Calculated properties

Compound, Space group, Theory, Result, measured
SnBa₂O₃, No. 62, r2SCAN, decomposition energy ΔEd (compound minus competing phases) 0 meV atom⁻¹, -
PtSr₅C₂S₂, No. 8, r2SCAN, formation energy -1.13 eV/atom, -
Y2C3Sb, P21/c, r2SCAN+rVV10, formation energy -0.59 eV/atom, -
ScIn5S4, P3m1, r2SCAN+rVV10, formation energy -0.79 eV/atom, -
Ga₃ScO₆, No. 10, r2SCAN, formation energy -2.52 eV/atom, -
FeYCaO₄, No. 129, r2SCAN+U, theoretical density 4.80 g/cm^3; decomposition energy ΔEd (compound minus competing phases) 89 meV atom⁻¹, -
Co4MnSe8, F-43m, r2SCAN, average volume per atom 19.4 Å3/atom, -
arsenic trioxide, No. 9, evGW0 from r2SCAN, Eg^dir (evGW₀) 6.68 eV, "As2O3 (monoclinic, P21/c): band gap 4.0 eV"
MnYTe₃, No. 63, r2SCAN+rVV10, average volume per atom 27.4 Å3/atom, -
Li₃MnC₂O₈, No. 2, r2SCAN+U, bulk modulus K 50 GPa, -
gallium(I) selenide, No. 7, r2SCAN+rVV10, formation energy -0.39 eV/atom, -
GaCr₂NbC₂, No. 194, r2SCAN, largest atomic magnetic moment 1.88 μB; magnetic polarization J 0.65 T; magnitude of the spin polarisation of the Fermi-level density of states 15 %; energy by which FM order is favored over the best competing order 56 meV per magnetic atom, -